* ordered ScGa₂Al₀.₅In₀.₅O₆ [C2, #5]: PET-OMat-S (machine-learned potential) cell volume per atom 12 Å³ per atom
* CdCrRh4Ga2 [P4/mmm]: HISS maximum local spin moment 3.256 μB
* RbIBr [Cm, #8], on the lattice of CsIBr: r2SCAN (remark: doubtful) directionally averaged hole effective mass (harmonic mean) 0.610 mₑ
* Sn₃S₄Se₂, 2D form: PBEsol+D3 VBM depth below vacuum 6.2 eV
* carbon diselenide (CSe₂) [P4₂/mnm, #136], +0.75% shear strain between [110] and [001]: rVV10 strain-induced change in total energy 0.016 meV per atom, shear stress τ 0.024 GPa
* Ru₂CaBGe₂ [P4/mmm, #123]: LAK heat of formation -0.4 eV per atom
* BiBaS₃ [Pm-3m, #221]: LAK cell volume per atom 29 Å³ per atom
* IrLaBa₂O₆ [C2/m, #12], -0.5% biaxial strain in the (001) plane: r2SCAN longest O–neighbour distance in the first coordination sphere 1.976 Å, relative change in the (001) interplanar spacing 0.614 %
* IrNi3Ag6Al2 [P3m1]: PET-OMat-S (machine-learned potential) lowest Γ-point phonon frequency excluding acoustic modes (imaginary reported as negative) 27.89 cm^-1
* CoRu₂MgC [P4/mmm, #123]: HSE06 bulk elastic modulus 244 GPa
* In2F3 [C2/m]: SevenNet-l3i5 (machine-learned potential) bulk elastic modulus 37 GPa
* BaCa2Cu2Ga2 [R-3m]: r2SCAN cell volume per atom 27 Å³ per atom